Calculated properties

* gaseous NiF: PBE0-D3(BJ) r(Ni-F) between the central atom and the ligand 1.731 Å, IAO net atomic charge on the central nickel atom 0.70 e, Bader charge of the central Ni atom 0.69 e